With ωB97X-D3(BJ), we obtain for gaseous Ti(SH)3⁻ (triplet, anion of: tris(sulfanyl)titanium) a shortest Ti–S bond length (central atom to ligand) of 2.412 Å, a longest Ti–S distance from the central atom to a ligand of 2.421 Å, a smallest S–Ti–S valence angle of 118 deg and a max. bond angle S-Ti-S of 123 deg.